First-principles data

Q: What does GGA-PBEsol give for the (101) face of Mg4NbPd5 [P4/mmm, No. 123] (8.7-Å-thick slab)?
A: The E_vac − E_F is 3.9 eV.

Task: estimate the HSE06+D3(BJ) result for a sheet of Hf2TaS5Te [Cm] (1 layer) (remark: doubtful).
Answer: E_vac − E_F 4.8 eV

Task: estimate the HSE result for the (11-20) surface of Ni2CuIn2 [P3m1] (4.2 Å film).
Answer: calculated electronic band gap 0.0 eV

Task: estimate the HISS result for the (001) face of IrAsTe [P213, No. 198] (9.2-Å-thick slab) (remark: doubtful: it includes the strain energy of another functional's geometry).
Answer: surface formation energy 1.3 J/m^2

Task: estimate the HSE result for a neutral Ti vacancy (site 1 of 2) in Zn2Ti3O8 [C2/m] (26-atom cell).
Answer: total magnetization of the cell 4 μB and maximum atom-resolved spin moment 0.705 μB

Task: estimate the r²SCAN result for N substituting for O (next to 2 Sc) in La3ScO6 [Amm2] (1 in 18).
Answer: total magnetization of the cell 1 μB and maximum atom-resolved spin moment 0.694 μB

Task: estimate the MACE-MPA-0 (machine-learned potential) result for Co2NiPt7Cu6 [P1, No. 1].
Answer: polycrystalline shear wave velocity 1.871 km s⁻¹ and elastic Debye temperature θ_D 263.9 K

Q: What does r²SCAN give for PtPdV6Si2Ge2 [Pm, No. 6]?
A: The calculated density is 8.150 g cm⁻³, the average nearest-neighbour interatomic distance is 2.490 Å, the a-axis lattice constant is 5.308 Å, the b-axis lattice constant is 4.056 Å, the unit-cell parameter c is 7.670 Å and the conventional unit-cell parameter β is 93.84 deg.

Task: estimate the MACE-MPA-0 (machine-learned potential) result for MnCo5Ga4 [P4/mmm].
Answer: frequency of the lowest Γ-point optical mode (negative values denote imaginary frequencies) 80.44 1/cm

Task: estimate the GGA-PBEsol result for GdOs2Si2 [I4/mmm, No. 139].
Answer: density of electronic states g(E) within roughly 0.4 eV on either side of the Fermi level 0.601 states/eV per atom, spin polarisation near the Fermi level -8.08 % and maximum atom-resolved spin moment 7.006 μB

Q: What does r²SCAN give for a neutral copper interstitial (Cu_i) in Sc3Cu2Ga9 [Immm, No. 71] (supercell of 42 atoms)?
A: The displacement d_max of the most displaced host atom is 0.779 Å.

Q: What does GGA-PBEsol give for tungsten incorporated on the silicon sublattice (W_Si) (site 1 of 2) in 4H-SiC (1-in-16 replacement) (remark: doubtful: the moment doesn't fit the electron count, so bands are partly filled on this k-mesh)?
A: The total magnetization of the cell is 0.558 μB and the maximum atom-resolved spin moment is 0.359 μB.

Q: What does DFT-LDA give for Cu substituting for Au in Pd2AuSe3 [P-3m1] (1 in 6) (remark: doubtful: it includes the strain energy of another functional's geometry)?
A: The energy of substitution is 0.3 eV.

Task: estimate the GGA-PBEsol result for SrMgAl4 [P6/mmm].
Answer: formation enthalpy -0.1 eV per atom

Q: What does mTASK give for Y5Bi4Se [I4/m]?
A: The calculated electronic band gap is 0.0 eV.

Task: estimate the WC result for Hf4TaNb2C7 [Cm, No. 8].
Answer: density of electronic states g(E) within roughly 0.4 eV on either side of the Fermi level 0.270 states/eV per atom